Calculated properties

adsorbed SiI on Mo(110) with preadsorbed Si at 16.9 atoms/nm² (simulation cell of 1.12 nm² in the surface plane) was studied in rev-vdW-DF2 (remark: this method missed its lab check on clean surfaces; the surface itself rearranges), where its energy of formation from SiH4(g), HI(g) and H2(g) equals -1.23 eV and its adsorption energy penalty vs. the clean surface (positive = weaker binding) equals 1.29 eV. an isolated TiO2(110) slab of 6 cation planes built from the α-PbO2-like Pbcn phase (Miller indices referred to a 4.5 × 5.5 × 4.9 Å cell, clean surface) was studied in LDA on r2SCAN+rVV10 geometries (remark: not checked against measurements), where its specific surface energy (mean of both faces) equals 1.20 J m⁻² and its magnitude of the vacuum-level step across the film equals 0.01 eV. Within transition-state theory on HSE06-D3(BJ)//r2SCAN+rVV10 with a CCSD(T) cluster correction, the reaction H(g) + Br* → HBr(g) (abstraction by a radical) at a surface Si atom on Br-covered Si(001)-2×1 (2.36 nm² cell) (remark: r2SCAN+rVV10 missed its lab check on barriers) is found to have a log10 of the reaction rate per free site in s⁻¹ from the gas at 1 Torr and 400 °C of 3.6, a log10 of the reaction rate per free site in s⁻¹ from the gas at 1 Torr and 600 °C of 4.1, a log10 of the reaction rate per free site in s⁻¹ from the gas at 1 Torr and 800 °C of 4.5 and a log10 of the reaction rate per free site in s⁻¹ from the gas at 1 Torr and 1000 °C of 4.7. The model's only As atom bonded to two Ga and one H in the GaAs in a stack of Al2O3 on GaAs(001) with As termination was studied in PBEsol on HSE06 geometries (remark: atoms' shifts narrowly missed their lab check; one small model of the interface), where its initial-state As 3d binding-energy shift (relative to the mean line inside the GaAs) equals -0.03 eV. Al(CH3O)(CH3)2/Al3Ta(110) (Al-terminated) was studied in optB88-vdW//rev-vdW-DF2 (remark: the same calculation in rev-vdW-DF2 missed its lab check), where its ΔE_ads (negative for stable adsorption) equals -1.99 eV and its formation energy relative to Al(s), CH4(g), H2O(g) and H2(g) equals -0.60 eV. Within r2SCAN + Boltzmann transport with a constant mean free path, CsCl-type YTl in Pm-3m, No. 221 (r2SCAN-optimized geometry) (remark: this method missed its lab check; the bands' parts of the mean Hall coefficient nearly cancel, so unequal scattering could change even its sign) is found to have a 295 K Hall concentration (unsigned, from the mean Hall coefficient) of 2.87 ×10²² cm⁻³ and a 295 K Hall mobility per nm of MFP of 1.14 cm² V⁻¹ s⁻¹. Within binary-encounter-Bethe (BEB) theory on Hartree-Fock orbitals with an ωB97M-V threshold, gaseous Mo(C2H4)(CO)2 (name: dicarbonyl(ethylene)molybdenum) (remark: not checked against measurements; Hartree-Fock's electronic state may differ from DFT's) is found to have a total electron-impact ionization cross section at 8 eV of 0.138 Å², a total electron-impact ionization cross section at 10 eV of 1.07 Å², a total electron-impact ionization cross section at 12 eV of 2.18 Å², a total electron-impact ionization cross section at 15 eV of 3.81 Å², a total electron-impact ionization cross section at 20 eV of 6.94 Å² and a total electron-impact ionization cross section at 30 eV of 11.9 Å². one excess Zn atom in amorphous Si-rich silicon nitride (SiN) hydrogenated to 13 at.% H (charge state q = +1, electron chemical potential at midgap, average over the cells' most stable sites) was studied in PBEsol on r2SCAN geometries (remark: not checked against measurements; the glass is a bond-switching model), where its E_sol vs. bulk Zn equals 2.11 eV and its solution energy relative to a free Zn atom equals 0.53 eV. interstitial O in amorphous Ga-Zn oxide (Ga:Zn = 2:1) (at a site where it rests at charge 0 as a peroxide ion, with O bonded to Ga at 1.86 Å, Ga at 1.92 Å, and O bonded to Ga at 2.04 Å, Zn at 2.11 Å) was studied in HSE06 (relaxed in HSE06) (remark: a learned potential made the glass; not checked against measurements, and a related check on crystals missed; one site in one model; a lower form of another sort isn't counted), where its (1−/0) CTL below the CBM equals 1.50 eV, its (2−/1−) CTL below the CBM equals 2.11 eV, its (1−/0) CTL above the VBM equals 1.28 eV and its (2−/1−) CTL above the VBM equals 0.68 eV. The reaction Ge2H6(g) + H* → GeH3* + GeH4(g) (exchange with a surface group; the molecule's Ge atom gives one of its own H atoms to the leaving group, and takes the surface's) at a surface Ge atom next to Si on H-covered Si(001)-2×1 (2.36 nm² cell) was studied in r2SCAN+rVV10 (remark: not checked against measurements), where its energy barrier measured from the adsorbed state equals 1.61 eV, its E_TS − E(separated reactants) equals 1.27 eV, its activation energy of the reverse reaction starting from the adsorbed products equals 1.74 eV and its overall reaction barrier, maximum energy rise from any state to a subsequent state, including product desorption equals 1.61 eV. An O atom (bonded to 3 In and 1 Zn; 3.99 Å from the defect) at an O vacancy (charge 0; the missing O was bonded to 1 In, 1 Ga and 2 Zn; nearest metals Ga at 1.7 Å, In at 1.9 Å, Zn at 2.4 Å, Zn at 2.9 Å and Zn at 2.9 Å) in amorphous In-Ga-Zn oxide (In:Ga:Zn = 3:1:2) was studied in r2SCAN (remark: not checked against measurements; a learned potential made the glass; includes a lasting rearrangement of the glass; with the core hole its sign may differ), where its initial-state chemical shift of the O 1s binding energy from its mean in the defect-free film equals 0.51 eV and its ΔE_B(O 1s, initial state) with respect to the same site in the defect-free cell equals 0.29 eV. nickel-doped ZrO2 in the polar Pca2_1 phase, Ni on 9.38% of cation sites with compensating V_O on 4.69% of O sites (at zero stress, single quasirandom Zr29Ni3O61 supercell without domain walls, tensor axes: 1 long axis, 3 along P (P = 0 in fluorite)) was studied in HSE06 (remark: not checked against measurements), where its e33 equals -0.67 C m⁻², its e31 equals -0.54 C m⁻², its e32 equals -1.28 C m⁻², its e15 equals 0.09 C m⁻² and its e24 equals 0.71 C m⁻². oxygen-deficient Pb-doped rutile TiO2 (1 Ti-site Pb and 1 O vacancy in 12 f.u.) (lowest-energy config. found, stress = 0, SG Pm, ideal rutile axes a ≤ b) was studied in r2SCAN+rVV10 (remark: not checked against measurements; the rutile cell is partly reconstructed; the rutile cell can't hold a distortion that may lower it; undoped rutile TiO2 comes out much too soft; includes local shifts around the defects), where its average a-axis polar displacement of titanium atoms equals 0.006 Å, its mean Ti polar displacement along the b axis equals 0.006 Å and its mean polar off-centring of titanium along the c axis equals 0.043 Å. Within ωB97X-D3(BJ), gaseous PCl4⁻ (singlet, anion of: phosphorus tetrachloride) is found to have a Hirshfeld partial charge on phosphorus of 0.17 e, a lowest Cl Hirshfeld atomic charge of -0.43 e and a max. Hirshfeld charge on one Cl atom of -0.16 e. a stack of monoclinic HfO2(010) between Mo(110) electrodes with 5.6 more O per nm² was studied in r2SCAN (remark: one small model of the interface), where its areal density of electrons transferred to the electrode (Bader) equals -7.19 per nm². an antiparallel bilayer of HfSe2 on GaSe in AbbA AcB stacking (sites lettered from the bottom, anions in capitals, strained to a common lattice) was studied in HSE06-D3(BJ) on r2SCAN+rVV10 geometries (remark: not checked against measurements), where its electrostatic potential step Δφ across the slab (vacuum above minus below) equals -70.2 mV. Within RPBE on rescaled r2SCAN geometries, cleavage fracture on (100) planes in tantalum carbide in Fm-3m, No. 225 (separated between two adjacent mixed Ta–C layers, originally 2.23 Å apart) (remark: not checked against measurements) is found to have a relaxed work of separation W_sep in the 1×1 surface cell (both surfaces combined) of 2.69 J m⁻², an unrelaxed work of separation (both surfaces combined) of 3.57 J m⁻² and a σ_max of the rigid traction–separation curve (estimated at the r²SCAN peak position) of 33.7 GPa. Within RPBE, a single Hf adatom on bare TiN(100) (remark: the same calculation in r2SCAN+rVV10 missed its lab check on barriers; the program warned about an electronic state) is found to have an E_d (hopping, easiest direction) of 0.216 eV. Within ωB97X-D3(BJ), the reactant complex of the gas-phase reaction Al(CH3CH(CH3)O)(CH3)2 + Si(NH2)(OSiH3)3 → Al(NHSi(OSiH3)3)(CH3)2 + CH3CH(CH3)OH (singlet; second reactant: a molecular model of an amino group on oxide; surface modeled: silicon oxynitride) is found to have an aluminum–oxygen distance for the bond that the reaction cleaves of 1.77 Å, a bond order (Mayer) of the Al–O bond broken on going from reactants to products of 0.84, a hydrogen–nitrogen distance for the bond that the reaction cleaves of 1.02 Å, a bond order (Mayer) of the H–N bond broken on going from reactants to products of 0.88, an aluminum–nitrogen distance for the bond that the reaction forms of 2.04 Å and an Al-N Mayer bond order (bond formed by the reaction) of 0.56. Within r2SCAN-D4//ωB97X-D3(BJ), the gas-phase ion-pair formation e⁻ + GaMeF → GaMe⁺ + F⁻ + e⁻ (remark: not checked against measurements) is found to have a minimum energy thermochemically required for the reaction at 0 K of 8.68 eV. atomic O adsorbed on bare Pd(111) (coverage 0.95 per nm²) was studied in rev-vdW-DF2, where its min. d(O–Pd), adsorbate O to surface Pd equals 1.99 Å. Within rev-vdW-DF2//r2SCAN+rVV10, the removal of one surface atom as ZnF2(g) on initially bare wurtzite ZnO(10-10), after adsorbing 8.9 HF per nm² (1.34 nm² cell) (remark: not checked against measurements; a rebuilt layer, which a real surface needn't reach; an upper bound) is found to have a lowest-energy removal cost among the sites examined, any ligands taken off the surface of 2.54 eV. Within RPBE + transition-state theory with r2SCAN vibrations, an aluminum interstitial (Al_i) in HfAl in Cmcm, No. 63 (remark: the same calculation in r2SCAN missed its lab check on diffusion in compounds) is found to have a log10 of the defect diffusion coefficient along the b axis in cm²/s at 300 °C of -13.4. Within PBE0-D3(BJ)/SMD//B3LYP-D4, the aqueous cleavage of the Si-C bond of Si(OSiH3)2(OH)-CH3 (a cluster model of a low-k organosilicate) by HF (3 further explicit waters, etchant at 1 mol/L, associative path) (remark: this method missed its lab check) is found to have a Δ‡G at 25 °C (greatest increase from the reactants or any preceding local minimum) of 169.5 kJ mol⁻¹ and a log10 of the Eyring rate constant per bond (s⁻¹) at 25 °C and 1 M etchant of -16.9. an unsupported (001) nanosheet comprising 6 cationic layers of orthorhombic Pca21-HfO2 (bulk polarization along c, both surfaces with 1 HF adsorbed apiece per 26 Å² cell, surface polarity assigned as cleaved) was studied in r2SCAN+rVV10 (remark: not checked against measurements), where its energy of the uncleaved crystal above the bulk monoclinic phase (space group P21/c) equals 44.8 meV per cation. Ir(CH2CHCH2)(CO)2(a) → Ir(CH2CHCH2)(CO)(a) + CO(a) on the iridium (111) surface was studied in optB88-vdW//rev-vdW-DF2 (remark: this method puts whole depositions too far uphill), where its reaction energy for separately adsorbed reactants and products equals -0.31 eV. an isolated pair of neutral Ca and Lu atoms (lowest electronic state found) was studied in scalar-relativistic r2SCAN, where its energy of the highest occupied orbital at an internuclear distance of 1.3 Å equals -3.17 eV, its energy of the highest occupied orbital at an internuclear distance of 1.4 Å equals -3.00 eV, its energy of the highest occupied orbital at an internuclear distance of 1.5 Å equals -2.68 eV, its energy of the highest occupied orbital at an internuclear distance of 1.6 Å equals -2.38 eV, its energy of the highest occupied orbital at an internuclear distance of 1.8 Å equals -2.10 eV and its energy of the highest occupied orbital at an internuclear distance of 2 Å equals -2.49 eV. An O atom (bonded to 2 In and 1 Ga; 2.85 Å from the defect) at an O vacancy (charge 0; the missing O was bonded to 3 In and 1 Zn; nearest metals In at 1.8 Å, Zn at 1.8 Å, In at 2.5 Å, In at 3.1 Å and Zn at 3.6 Å) in amorphous phase of In-Ga-Zn-O with 4:2:3 cation stoichiometry was studied in r2SCAN (remark: not checked against measurements; a learned potential made the glass; with the core hole its sign may differ), where its initial-state chemical shift of the O 1s binding energy from its mean in the defect-free film equals 0.14 eV and its ΔE_B(O 1s, initial state) with respect to the same site in the defect-free cell equals 0.16 eV. SiGe (F-43m) at a substitutional Tl doping level of 7.3×10²⁰ cm⁻³ (Si-site dopant fraction x = 3.12%) (long-range-ordered alloy, regularly spaced neutral dopants, constrained to the pristine r2SCAN cell, no SO coupling) was studied in HSE06 on r2SCAN geometries (remark: not checked against measurements), where its energy separation of the L valley from the lowest conduction band minimum in the undoped crystal equals 0.427 eV and its dopant-induced change in the L-valley offset from the conduction band edge equals 0.013 eV. The reaction [C6H4N3]* + MoO2Cl2 → Cl* + [C6H4N3]MoO2Cl at a full inhibitor layer of benzotriazole (bound by benzotriazole + OH* → C6H4N3* + H2O; 2.1 per nm²), less one molecule per cell, on amorphous SiO2 surface with an OH density of 4.1 nm⁻² (10 Pa gas pressure, 1.45 nm² cell) was studied in transition-state theory on HSE06-D3(BJ)//r2SCAN+rVV10 (remark: not checked against measurements; an unconfirmed saddle; one patch of a glass that a learned potential made; the reference layer relaxed to a lower form; the slab has a lower form; with estimated vibrations), where its lg(k/s⁻¹) for the reaction starting from the adsorbed state, 400 °C equals 1.5. Within LDA, P42/nmc tetragonal Hf0.5Zr0.5O2, Sr on 6.25% of cation sites, compensating O vacancies on 3.12% of O sites (ε_xx = ε_yy = 0% referred to the polar phase's (111) plane, this phase's own lowest-energy orientation, one SQS realization, Hf15Zr15Sr2O62) (remark: not checked against measurements; the tetragonal cell is distorted, and is tetragonal only on average) is found to have a mean high-frequency relative permittivity of 5.23. the reactant complex of the gas-phase reaction Ru(C2H5)Cp(CO) + HOSiH2OSiH2OH → RuH(OSiH2OSiH2OH)(C2H5)Cp(CO) (singlet; second reactant: a molecular model of a pair of neighbouring silanols; surface modeled: silica) was studied in ωB97X-D3(BJ), where its hydrogen–oxygen distance for the bond that the reaction cleaves equals 0.98 Å, its bond order (Mayer) of the H–O bond broken on going from reactants to products equals 0.87, its ruthenium–hydrogen distance for the bond that the reaction forms equals 2.55 Å, its Ru-H Mayer bond order (bond formed by the reaction) equals 0.04, its ruthenium–oxygen distance for the bond that the reaction forms equals 3.50 Å and its Ru-O Mayer bond order (bond formed by the reaction) equals 0.00.